Calculated properties

near-interface La_Al in an a-Al₂O₃/a-InGaZnO₄ stack, a-InGaZnO₄ side, 0.7 Å from interface 2, site with 4 O nearest neighbors by TASK (remark: one site in one model; shallow levels aren't counted; includes a wider rearrangement of the stack) → stable charge across the gap of amorphous InGaZnO4 0.00 e